{"formula": "Mo(C6H6)/MoSi2(112) adsorption system (tetragonal phase, Si-terminated, 9.7 Si/nm² preadsorbed)", "case": "1.24 nm² cell", "xc": "rev-vdW-DF2", "remark": "the surface itself rearranges; the layer rearranges into a lower form than its reference; the layer has a lower arrangement that the search missed", "net charge of the adsorbed species by Bader analysis [e]": 0.31, "work function change upon adsorption, ΔΦ [eV]": -0.66, "highest harmonic wavenumber of the adsorbate [1/cm]": 3104}
{"formula": "diamond cubic Si", "sg": "Fd-3m", "case": "Sc on Si's site, charge +1, Sc relaxed off the site, no free-carrier scattering, 1e20 defects/cm³", "xc": "r2SCAN + T-matrix and Boltzmann transport", "remark": "this method missed its lab check on dopants that give free carriers; rough, as its electronic state depends on the k-points; rough, as an atom is too loosely held to be harmonic; sensitive to a small gap between the defect's levels", "phonon thermal conductivity at room temperature with the defect's mass mismatch but unchanged force constants [W/mK]": 143, "κ_lat at room temperature with the defect modeled as a pure force-constant perturbation [W/mK]": 57.4}
{"formula": "H atom loss from gaseous PH2(SH) to form PH(SH)", "xc": "ωB97M-V//ωB97X-D3(BJ)", "remark": "not checked against measurements", "BDE at 0 K [eV]": 3.20}
{"formula": "bare (111)-oriented copper surface", "case": "surface Cu atom (bonded to H and 9 Cu; level with the adsorbate-free surface's top heavy atom; one of 2 alike) beside reacted AlH3(NEtMe2) (split into C4H13AlN (on Cu) and H (on Cu)), coverage 1.14 per nm²", "xc": "RPBE ΔSCF on r2SCAN+rVV10 geometries", "remark": "its lab check passed, but had no case like this; other products may be lower", "Cu 2p3/2 binding energy (referenced to the Fermi level, calibrated to one measured line) [eV]": 932.71, "copper 2p3/2 core-electron binding energy shift (ΔCEBE) from the same level in the substrate [eV]": -0.10}
{"formula": "methylated amorphous SiO2 (a model of SiOCH), with 2.8 Si-CH3 and 1.4 OH per nm², carrying the product of C-H* + RuO4 → C-(RuO4·H)*", "case": "reaction RuO2(OH)(μ-O)* + H2 → (RuO2(OH)(μ-O)·H2)* (with its H-H bond parted), 1.45 nm² cell, gas at 10 Pa", "xc": "transition-state theory on HSE06-D3(BJ)//r2SCAN+rVV10", "remark": "not checked against measurements; a higher saddle may lie on the way; a spin crossing wasn't calculated; one patch of a glass that a learned potential made; the path was followed in a higher electronic state; the slab may have a lower form; with estimated vibrations", "lg(r_net / s⁻¹) per site, competing pathways excluded, T = 150 °C": -13.4, "lg(r_net / s⁻¹) per site, competing pathways excluded, T = 250 °C": -10.4, "lg(r_net / s⁻¹) per site, competing pathways excluded, T = 350 °C": -8.3, "lg(r_net / s⁻¹) per site, competing pathways excluded, T = 450 °C": -6.8}
{"formula": "solid C8H20Sb2 (SMILES C[CH2][Sb]([CH2]C)[Sb]([CH2]C)[CH2]C)", "case": "molecular crystal, space group P-1, 2 formula units per primitive cell", "xc": "rev-vdW-DF2", "remark": "the crystal's bond lengths may be wrong, to judge by measurements", "dens. [g/cm^3]": 2.025, "lowest zone-center optical phonon frequency [1/cm]": 31}
{"formula": "the aqueous cleavage of the Si-O bond of Si(OH)3-OH by HF", "case": "2 further explicit waters, etchant at 1 mol/L, associative path", "xc": "PBE0-D3(BJ)/SMD//B3LYP-D4", "remark": "this method missed its lab check", "free energy of the pre-reaction complex with respect to the isolated reactants at 25 °C [kJ mol⁻¹]": 19.8, "ΔG(separated reactants → TS1) for Si-F formation with 2 H transfers at 25 °C [kJ mol⁻¹]": 66.6, "Gibbs free energy of the first intermediate (adduct) relative to the separated reactants at 25 °C [kJ mol⁻¹]": 51.8, "Gibbs energy ΔG of the 2nd intermediate (addition complex) relative to the infinitely separated reactants at 25 °C [kJ mol⁻¹]": 25.9, "Gibbs energy ΔG of the Si–O bond-breaking transition state TS3 at 25 °C referenced to infinitely separated reactants [kJ mol⁻¹]": 28.6, "relative Gibbs energy of the post-reaction complex (25 °C, separated reactants as zero) [kJ mol⁻¹]": -4.3}
{"formula": "gas-phase dissociative ionization e⁻ + GaH(OiPr) → Ga(OiPr)⁺ + H + 2 e⁻", "xc": "ωB97M-V//ωB97X-D3(BJ)", "remark": "not checked against measurements", "thermodynamic threshold energy at 0 K [eV]": 9.83}
{"formula": "non-crystalline InGaZnO4", "case": "O atom (bonded to 2 In, 1 Ga and 1 Zn; 2.87 Å from the defect) at an O vacancy holding one H (charge +1; as H on metal; the missing O was bonded to 3 In and 1 Ga; nearest metals In at 2.2 Å, Ga at 2.3 Å, In at 2.3 Å, In at 2.7 Å and Ga at 3.6 Å)", "xc": "r²SCAN", "remark": "not checked against measurements; a learned potential made the glass; without the cell's charged background, about 0.2 eV higher per unit of positive charge; with the core hole its sign may differ", "initial-state ΔBE(O 1s) vs. the O mean in the defect-free film [eV]": 0.24, "ΔE_B(O 1s, initial state) with respect to the same site in the defect-free cell [eV]": -0.06}
{"formula": "bare, unpassivated (10-10) AlN", "case": "surface Al atom (bonded to 3 N, and to C of the adsorbate; 0.1 Å below the adsorbate-free surface's top heavy atom) beside reacted SiMe4 (split into C3H9Si (on Al and N) and CH3 (on Al)), coverage 1.08 per nm²", "xc": "HSE06 ΔSCF on r2SCAN+rVV10 geometries", "remark": "its lab check passed, but had no case like this; other products may be lower", "aluminum 2p3/2 core-electron binding energy shift (ΔCEBE) from the same level in the substrate [eV]": 0.75}
{"formula": "Pd2Si(10-11) surface", "sg": "P-62m, #189", "case": "outer planes as cut: Pd/Pd/Pd/Pd at depths of 0.0/0.3/0.6/1.1 Å", "xc": "RPBE//rev-vdW-DF2", "remark": "not checked against measurements", "surface energy per unit area (at mid-range chemical potentials) [J/m²]": 1.4}
{"formula": "YMgTl", "sg": "P-62m, #189", "case": "r2SCAN structure", "xc": "HSE06", "average Fermi velocity [×10⁵ m/s]": 5.52}